Calculated properties

Calculations on Sc₅Y₂N₇ in R3̄m with PET-MAD-S 1.6 (machine-learned potential) yield an incompressibility of 174 GPa.